hexagonal MgVMo₃N₆ [P-6c2], (11-22) surface
functional: GGA-PBEsol
work function Φ: 4.50 eV

rhombohedral Mn₅Rh₄Pt [R-3m], (10-14) surface
functional: r²SCAN
work function Φ: 4.11 eV